First-principles data

With DFT (PBEsol), we obtain for a neutral In-on-As antisite (In(As)) (site 2 of 2) in Al4InAs2Sb3 (space group No. 8) (30-atom cell) an average displacement of first-nearest-neighbor atoms away from the defect site of 0.139 Å and a largest displacement magnitude among host-lattice atoms of 0.224 Å.
Calculations on a neutral Co-on-Sc antisite (Co(Sc)) in Al3CoSc2 (space group No. 194) (36-atom cell) with r2SCAN meta-GGA yield an average displacement of first-nearest-neighbor atoms away from the defect site of -0.044 Å and a largest displacement magnitude among host-lattice atoms of 0.133 Å.
With r2SCAN meta-GGA, we obtain for a neutral Cd vacancy defect (v(Cd)) (site 1 of 4) in Zn3Cd4SeTe6 (space group No. 160) (42-atom cell) an average displacement of first-nearest-neighbor atoms away from the defect site of -0.278 Å and a largest displacement magnitude among host-lattice atoms of 0.303 Å.
With r2SCAN meta-GGA, we obtain for a neutral Rh vacancy in Y2RhSi2 (space group C2/m) (30-atom cell) an average displacement of first-nearest-neighbor atoms away from the defect site of 0.106 Å and a largest displacement magnitude among host-lattice atoms of 0.187 Å.
Calculations on a neutral Sb vacancy (site 6 of 7) in In7GaAsSb7 (space group Cm) (48-atom cell) with DFT (PBEsol) yield an average displacement of first-nearest-neighbor atoms away from the defect site of -0.409 Å and a largest displacement magnitude among host-lattice atoms of 1.276 Å.
With r2SCAN meta-GGA, we obtain for a neutral Cd-on-Te antisite (Cd(Te)) (site 2 of 5) in Cd4Mg2SeTe5 (space group No. 156) (48-atom cell) an average displacement of first-nearest-neighbor atoms away from the defect site of 0.022 Å and a largest displacement magnitude among host-lattice atoms of 0.182 Å.
With r2SCAN meta-GGA, we obtain for a neutral Ni vacancy defect (v(Ni)) in NiRhLa2B2N2 (space group No. 115) (32-atom cell) an average displacement of first-nearest-neighbor atoms away from the defect site of 0.109 Å and a largest displacement magnitude among host-lattice atoms of 0.127 Å.
With r2SCAN meta-GGA, we obtain for a neutral Mo-on-Ag antisite (Mo(Ag)) in AgPtMo5Nb (space group No. 25) (32-atom cell) an average displacement of first-nearest-neighbor atoms away from the defect site of -0.021 Å and a largest displacement magnitude among host-lattice atoms of 0.057 Å.